Computed values

Formula; Space group; System; Method; Remark; Result
Co-doped (10-13)[1-210] symmetric tilt GB in hcp Ru; -; A = 0.67 nm² per solute; r2SCAN; "only its sign was checked against measurements; the host has moments that may be an artifact"; "ΔW_sep per solute atom (Rice-Wang), as-cleaved solute site, negative for embrittlement -0.37 eV; change in the Griffith work of interfacial separation due to the solute (solute left at the site where cleavage finds it) -0.09 J/m²"
zirconium orthosilicate (ZrSiO4); No. 141; interstitial lithium (Li_i); r2SCAN; -; shortest Li–O bond length, q = 0 1.84 Å